Calculated properties

Compound & Space group & System & measured & Functional & Remark & Result \\
\hline
W2CoAl3 & #166 & - & - & DFT-PBEsol & - & density of states within about 0.2 eV of the Fermi energy 0.308 states/eV per atom \\
PdAu & Pm-3m & - & - & WC & - & density of states within about 0.2 eV of the Fermi energy 0.743 states/eV per atom; mean Fermi velocity ⟨vF⟩ 4.343 10⁵ m/s \\
W5Al2CN2 & #166 & - & - & rMS-RPBEl & - & density of states within about 0.2 eV of the Fermi energy 0.620 states/eV per atom \\
TiCoNi2 & #123 & - & - & DFT (LDA) & - & density of states within about 0.2 eV of the Fermi energy 1.109 states/eV per atom; mean Fermi velocity ⟨vF⟩ 1.844 10⁵ m/s; spin polarisation of the electronic states near the Fermi level -7.84 %; largest local magnetic moment (spin contribution) 0.108 Bohr magnetons \\
W2MoRh & #166 & in the W2MoCo lattice & - & DFT-HSE06 & - & density of states within about 0.2 eV of the Fermi energy 0.850 states/eV per atom; mean Fermi velocity ⟨vF⟩ 4.886 10⁵ m/s \\
Pt2Si3 & #194 & pressure: 12 GPa & - & LAK & - & density of states within about 0.2 eV of the Fermi energy 0.223 states/eV per atom \\
Y4PtTe3 & #65 & - & - & r2SCAN+rVV10 & - & density of states within about 0.2 eV of the Fermi energy 0.572 states/eV per atom \\
UBiTe & #129 & (001)-plane biaxial strain: +3%, cell clamped out of plane & - & DFT-PBEsol & - & density of states within about 0.2 eV of the Fermi energy 2.624 states/eV per atom; spin polarisation of the electronic states near the Fermi level 90.64 %; largest local magnetic moment (spin contribution) 2.545 Bohr magnetons; E_strain 27.29 meV/atom; average in-plane stress (tensile positive) 4.763 GPa \\
MnHfSb2 & #164 & - & - & HSE12 & - & density of states within about 0.2 eV of the Fermi energy 0.219 states/eV per atom; spin polarisation of the electronic states near the Fermi level -26.72 %; Voigt–Reuss–Hill shear modulus 38.47 GPa; polycrystalline Young's modulus (Hill) 96.50 GPa; elastic stiffness constant C11 103.9 GPa; elastic stiffness constant C12 45.92 GPa \\
hexagonal FeGe & - & uniaxial strain ∥ [11-20]: +2.4%, transverse dimensions constant & unstrained FeGe (hexagonal, P6/mmm): ordered moment 1.67 μB (for Fe, 4.2 K) & DFT-r2SCAN & - & density of states within about 0.2 eV of the Fermi energy 0.514 states/eV per atom; spin polarisation of the electronic states near the Fermi level 0.89 %; largest local magnetic moment (spin contribution) 2.433 Bohr magnetons \\
Ru2O3 & #12 & - & - & DFT (LDA) & - & density of states within about 0.2 eV of the Fermi energy 0.495 states/eV per atom \\
WAs & I41md & on the lattice of WP & - & DFT-HSE06 & - & density of states within about 0.2 eV of the Fermi energy 0.406 states/eV per atom; mean Fermi velocity ⟨vF⟩ 5.712 10⁵ m/s \\
Ru3Pt5 & #65 & in the Ru3Ni5 lattice & - & DFT-PBEsol & - & density of states within about 0.2 eV of the Fermi energy 0.905 states/eV per atom \\
TiMoSe4 & Cmm2 & - & - & DFT (LDA) & - & density of states within about 0.2 eV of the Fermi energy 0.687 states/eV per atom \\
TiV5C4 & #83 & - & - & SCAN & - & density of states within about 0.2 eV of the Fermi energy 0.502 states/eV per atom \\
VCd3 & Pm-3m & - & - & DFT (LDA) & - & density of states within about 0.2 eV of the Fermi energy 1.211 states/eV per atom; mean Fermi velocity ⟨vF⟩ 2.226 10⁵ m/s; spin polarisation of the electronic states near the Fermi level 9.74 %; largest local magnetic moment (spin contribution) 1.523 Bohr magnetons \\
NbV5 & #164 & uniaxial strain ∥ [0001]: +1% & - & DFT-PBEsol & - & density of states within about 0.2 eV of the Fermi energy 1.638 states/eV per atom; E_strain 0.532 meV/atom; applied uniaxial stress (σ > 0 for tension) 0.813 GPa \\
CdMoN2 & #186 & - & - & vdW-DF3-opt1 & - & density of states within about 0.2 eV of the Fermi energy 0.157 states/eV per atom \\
NiAgAl3 & #8 & in the NiAgIr3 lattice & - & rev-vdW-DF2 & - & density of states within about 0.2 eV of the Fermi energy 0.396 states/eV per atom \\
TaRh5 & Cmmm & - & - & DFT-HSE06 & - & density of states within about 0.2 eV of the Fermi energy 0.491 states/eV per atom \\
CrB-type VB & #63 & uniaxial strain ∥ [100]: -2.25%, transverse dimensions constant & - & LAK & - & density of states within about 0.2 eV of the Fermi energy 0.278 states/eV per atom; mean Fermi velocity ⟨vF⟩ 4.354 10⁵ m/s \\
La3B2C2N2 & #12 & - & - & DFT (LDA) & - & density of states within about 0.2 eV of the Fermi energy 0.228 states/eV per atom \\
BaRuN3 & C2/m & - & - & DFT-PBEsol & - & density of states within about 0.2 eV of the Fermi energy 0.279 states/eV per atom; relative total energy (Pmc21 phase taken as zero) 21.43 meV/atom \\
Sc3TiO & Pm-3m & - & - & MGGAC & not the ground state & density of states within about 0.2 eV of the Fermi energy 0.796 states/eV per atom; spin polarisation of the electronic states near the Fermi level -38.45 % \\